1. Sc4Pd2AgIn (R-3m), (10-10) surface, 4.1 Å film: r2SCAN avg. NN distance rNN 2.729 Å, z_max − z_min of the slab's atomic positions 3.289 Å, minimum interatomic distance 2.493 Å
2. S2SeTeW2 (#8), freestanding sheet, 2 layers: HSE06+D3 avg. NN distance rNN 2.464 Å, thickness between the outermost atoms 10.19 Å, mean interlayer d-spacing 6.716 Å